First-principles data

When the C–S complex (CSi–SO) in alpha-quartz silicon(IV) oxide (charge -1, spin 1/2, about C1 symmetry, nucleus: O with 1 C at 1.33 Å and 1 Si at 1.60 Å, 1.33 Å from the atom with the most spin) is calculated with DD-PBE0 on HSE06 geometries (remark: a lower, rearranged state exists), the isotropic ¹⁷O HFCC is -70.4 MHz, the anisotropic ¹⁷O hyperfine coupling constant b (A∥ = a + 2b) is -14.0 MHz, the ¹⁷O CQ is -10.5 MHz and the site spin magnetisation (Voronoi-cell integration) is 0.081 electrons.

We ran RPBE//rev-vdW-DF2 on the reaction Ru(tmm)(CO)3* → Ru(tmm)(CO)2* + CO* on Ru(10-15) precovered with 8.9 NH per nm² (1.69 nm² cell, tmm: trimethylenemethane) and found that its transition-state energy relative to the gas-phase reactant is 1.53 eV.

When Al(C2H5)3F adsorbed on Al-terminated D023-ZrAl3(110) is calculated with rev-vdW-DF2 (remark: this method missed its lab check), the formation energy referenced to solid Al and gas-phase CH4, HF and H2 is 1.18 eV.

When a surface Pd atom (bonded to 9 Pd, and to N of the adsorbate; 0.2 Å above the adsorbate-free surface's top heavy atom) beside intact adsorbed SiMe3(NMe2) on bare Pd(111) surface (coverage 0.95 per nm²) is calculated with r2SCAN ΔSCF on r2SCAN+rVV10 geometries (remark: its lab check passed, but had no case like this), the BE(Pd 3d5/2) relative to the Fermi edge with single-line experimental calibration is 335.10 eV, the binding energy offset of the palladium 3d5/2 photoemission peak from the substrate's own peak is 0.01 eV, the Pd 3d5/2 initial-state shift vs. the substrate line is 0.03 eV and the Pd 3d5/2 final-state shift vs. the substrate line is -0.02 eV.

When the recoil ejection of F from the surface of aminated monoclinic HfO2(001), with 3.8 bridging NH2 and 3.8 bridging OH per nm², then modified (added HF: 0.9 per nm²) (kick along the outward normal to the F atom, which has 2 F-Hf bonds to the surface and lies 1.60 Å below the highest atom, 1.06 nm² cell at 0 K, one trajectory after a recoil of 10.18 eV) is calculated with r2SCAN molecular dynamics (remark: the fragment may still share charge with the slab where its flight was stopped), the increase in potential energy at t = 42.93 fs is 4.47 eV, the increase in potential energy at t = 49.37 fs is 4.84 eV, the increase in potential energy at t = 57.42 fs is 5.12 eV, the increase in potential energy at t = 65.81 fs is 5.29 eV and the increase in potential energy at t = 74.47 fs is 5.60 eV.

When the first intermediate in the aqueous cleavage of the Si-Si bond of SiF3-SiH(SiH3)2 (a cluster model of silicon) by HF (3 further explicit waters, etchant at 1 mol/L, associative path; at this point: adduct) is calculated with B3LYP-D4/C-PCM, the internuclear distance of the scissile Si–Si bond to the leaving group is 2.341 Å.

We ran r2SCAN on an O atom (bonded to 1 In and 2 Ga; to 1 In and 3 Ga without the defect; 2.04 Å from the defect) at interstitial H (charge -1; as a hydroxyl; nearest metals Ga at 2.4 Å, Ga at 2.6 Å, Ga at 2.7 Å, Ga at 2.7 Å and Ga at 2.8 Å) in amorphous oxide of In and Ga in the atomic ratio 1:5 (remark: not checked against measurements; a learned potential made the glass; metals trap two of the electrons, and in HSE06 such forms are almost never as stable as charge +1; without the cell's charged background, about 0.2 eV higher per unit of positive charge; with the core hole its sign may differ) and found that its initial-state chemical shift of the O 1s binding energy from its mean in the defect-free film is 0.21 eV and its initial-state chemical shift of the O 1s XPS binding energy from the same atom's defect-free value is -0.60 eV.

We ran r2SCAN on the Nb–H complex (Nb_Zr–H_i) in m-zirconium(IV) oxide (in its lowest form at each charge) (remark: the supercell may bias an open shell's anisotropy; not checked against measurements) and found that its change in formation energy per unit tensile biaxial strain in the (001) plane for charge state -1 with the Fermi level at the valence band maximum is -82 meV/% and its first derivative of the defect formation energy with respect to tensile strain, [100] uniaxial stress, q = -1, Fermi level pinned at the top of the valence band is -59 meV/%.